Formula	System	Theory	Remark	Result
rutile TiO2 supercell (8 formula units) with 1 Zr substituting for Ti	(101) film clamped to the lattice of MoO2, space group P1, the ideal rutile cell's axes, single domain at 0 K and fixed strain	GGA-PBEsol	the same calculation in r2SCAN+rVV10 missed its lab check; for one orientation of the dopants; the cell is polar, so this may be a frozen ferroelectric's response; undoped rutile TiO2 comes out much too soft	average static dielectric constant 158; static ε_r perpendicular to the film surface 157; static k-value in the a direction 121; static relative permittivity along the b axis 156; static ε_r along c 196
Ga2O3 with an amorphous structure	Ga atom (neighbours O at 1.85, 1.85 and 1.86 Å; H at 1.57 Å; nearest metal Ga at 3.06 Å; 1.57 Å from the defect) at an O vacancy holding one H (charge +1; as H on metal; the missing O was bonded to 4 Ga; nearest metals Ga at 1.8 Å, Ga at 2.1 Å, Ga at 2.2 Å, Ga at 2.3 Å and Ga at 3.4 Å)	LAK on r2SCAN geometries	such values missed their lab check; a learned potential made the glass	NQCC C_Q for Ga-71 16.5 MHz; quadrupolar asymmetry 0.75